PET-OMat-S (machine-learned potential) predicts that trigonal ordered W0.5Mo0.5N (P-3m1) has a C44 of 280.4 GPa, a Poisson's ratio from the Hill-averaged bulk and shear moduli of 0.240, a polycrystalline P-wave velocity of 7.156 km/s, an aggregate shear-wave velocity V_S of 4.185 km/s and a Θ_D (elastic) of 638.7 K.

PBE predicts that rhombohedral Zn2AsBr (R-3m) has a C44 of 9.48 GPa.